First-principles data

CH2CNH* on Cu(111) was studied in rev-vdW-DF2, where its shortest bond from adsorbate C to surface Cu equals 1.93 Å, its shortest bond from adsorbate N to surface Cu equals 2.04 Å, its longest C-H bond length within the adsorbate equals 1.10 Å, its C-C bond length within the adsorbate equals 1.41 Å, its C-N bond length within the adsorbate equals 1.37 Å and its N-H bond length within the adsorbate equals 1.03 Å.